Compound & Symmetry & Theory & Remark & Result \\
\hline
TiSi2C3 & P3m1 & PET-OMat-S (machine-learned potential) & - & energy of formation -0.13 eV per atom \\
Nb$_3$W$_3$AlSn & R3, rhombohedral & DFT-r2SCAN & doubtful & resistivity from phonons at 300 K (in the basal plane) 127.2 μΩ cm; resistivity from phonons at 300 K (along c) 122.8 μΩ cm; electron-phonon coupling constant λ 0.532; electrons' mean free path at 300 K 3.211 nm \\